Si(100)-(2×1) with 0.5 ML NH<sub>2</sub> and 0.5 ML H (one of each on every dimer, NH<sub>2</sub> all on one side of the row), band of the symmetric N-H stretch of NH2 bonded to Hf and Si (one mode per cell) at the reacting site after the step N-H* + Hf(NEtMe)4 → N-Hf(NEtMe)3* + HNEtMe, 1.2 nm² supercell / rev-vdW-DF2 (remark: not checked against measurements; the product may have lower forms) / infrared band strength per cell for out-of-plane polarisation 0.4 km/mol
amorphous Si<sub>3</sub>N<sub>4</sub> at surface coverages of 4.3 nm⁻² for NH<sub>2</sub> and 4.3 nm⁻² for NH, band of the antisymmetric N-H stretch of NH2 bonded to Si (the lower in wavenumber of 2 such; one mode per cell) at the reacting site before the step N-H* + SiMe3(NMe2) → N-SiMe3* + HNMe2, 1.2 nm² supercell / DFT-PBEsol (remark: not checked against measurements; one small patch, and a learned potential made the glass; rough, from few k-points) / IR intensity per cell summed over both in-plane directions 12 km/mol
a-Al<sub>2</sub>O<sub>3</sub> surface at a coverage of 7.2 OH/nm², band of the Al-O stretch of OH bonded to Al (one mode per cell) at the reacting site before the step O-H* + SiMe3(NMe2) → O-SiMe3* + HNMe2, 1.1 nm² supercell / rev-vdW-DF2 (remark: not checked against measurements; one small patch, and a learned potential made the glass) / infrared band strength per cell for out-of-plane polarisation 27 km/mol
hydroxylated α-cristobalite SiO<sub>2</sub>(101) (single silanols, 4.9 OH/nm²), band of the C-O stretch of O bonded to C and Hf (mixed with the Hf-O stretch of O bonded to C and Hf; one mode per cell) at the reacting site after the step O-HfCl3* + tBuOH → O-HfCl2(OtBu)* + HCl (earlier: HfCl4 binds at O-H and loses Cl as HCl), 1.6 nm² supercell / r²SCAN+rVV10 (remark: not checked against measurements; the product may have lower forms) / infrared band strength per cell for out-of-plane polarisation 82 km/mol
bare Mo(110), band of the symmetric C-H stretch of CH2 bonded to C and three Mo (one mode per cell) at the reacting site before the step Et* + H* → C2H6 (earlier: C2H6 dissociates at a bond to H), 1.1 nm² cell / DFT-PBEsol (remark: not checked against measurements) / infrared band strength per cell for out-of-plane polarisation 0.2 km/mol
H-terminated Ge(100)-(2×1) (one H per dimer atom), band of the rock of CH3 bonded to C (mixed with the skeletal bend at N bonded to two C and Hf; skeletal bend at Hf bonded to Ge and three N; the 3rd highest in wavenumber of 3 such; 2 modes per cell) at the reacting site after the step Ge-H* + Hf(NEtMe)4 → Ge-Hf(NEtMe)3* + HNEtMe, 1.3 nm² supercell / DFT-PBEsol (remark: not checked against measurements; the product may have lower forms; rough, from few k-points) / IR intensity per cell summed over both in-plane directions 41 km/mol
clean Ir(111), band of the umbrella of CH3 bonded to C (one mode per cell) at the reacting site after the step Ru(EtCp)2 → C14H17Ru* + H* (Ru(EtCp)2 dissociates at a C-H bond of an ethyl's CH3), 1.0 nm² supercell / rev-vdW-DF2 (remark: not checked against measurements; the product may have lower forms) / infrared band strength per cell for out-of-plane polarisation 0.1 km/mol
hydroxylated m-HfO<sub>2</sub>(-111) with 2.3 terminal and 2.3 bridging OH groups per nm², band of the symmetric C-H stretch of CH2 bonded to two C (one mode per cell) at the reacting site after the step O-H* + Ru(EtCp)(dmpd) → O-Ru(EtCp)* + Hdmpd (dmpd = 2,4-dimethylpentadienyl), 1.3 nm² supercell / r²SCAN+rVV10 (remark: not checked against measurements; the product may have lower forms) / infrared band strength per cell for out-of-plane polarisation 18 km/mol
clean Rh(111), band of the rock of CH3 bonded to two Rh (the lower in wavenumber of 2 such; one mode per cell) at the reacting site before the step Me* + H* → CH4 (earlier: CH4 dissociates at a bond to H), 1.0 nm² supercell / rev-vdW-DF2 (remark: not checked against measurements) / infrared band strength per cell for out-of-plane polarisation 0.0 km/mol
a-InGaZnO<sub>4</sub> surface at a coverage of 6.9 OH/nm², band of the bend of OH bonded to Ga and In (the lower in wavenumber of 2 such; one mode per cell) at the reacting site after the step O-Si(SiCl3)Cl2* + H2O → O-Si(SiCl3)Cl(OH)* + HCl (earlier: Si2Cl6 binds at O-H and loses Cl as HCl; SiCl3 = trichlorosilyl), 1.2 nm² supercell / rev-vdW-DF2 (remark: not checked against measurements; one small patch, and a learned potential made the glass; the product may have lower forms) / infrared band strength per cell for out-of-plane polarisation 24 km/mol
O/Ru(0001) at θ = 1/4 ML, hcp hollow sites, (2×2), band of the rock of CH3 bonded to N (mixed with the antisymmetric N-C stretch of CH3 bonded to N; the lower in wavenumber of 2 such; 12 modes per cell) at the reacting site after the step Ti(NMe2)4 → Ti(NMe2)3* + NMe2*, 1.0 nm² supercell / rev-vdW-DF2 (remark: not checked against measurements; the product may have lower forms) / infrared band strength per cell for out-of-plane polarisation 6.2 km/mol
Si<sub>0.5</sub>Ge<sub>0.5</sub>(100) with OH on the Si atom and H on the Ge atom of every dimer, alternating sides along the row, band of the bend of GeH bonded to three Si (2 modes per cell) at the reacting site before the step O-H* + SiMe3(NMe2) → O-SiMe3* + HNMe2, 1.2 nm² supercell / DFT-PBEsol (remark: not checked against measurements; one random arrangement of the alloy; rough, from few k-points) / IR intensity per cell summed over both in-plane directions 660 km/mol